the reaction Ru(C2H5)Cp(CO)2* + O* → Ru(C2H4)Cp(CO)2* + OH* on Ru(10-15) precovered with 5.9 O per nm², 1.69 nm² cell by r²SCAN+rVV10//rev-vdW-DF2 (remark: the same calculation in rev-vdW-DF2 missed its lab check on clean surfaces' barriers; the layer rearranges into a higher form than its reference, and a lower one may exist; the search may have missed a lower arrangement of the layer) => activation energy relative to the separately adsorbed reactants 2.10 eV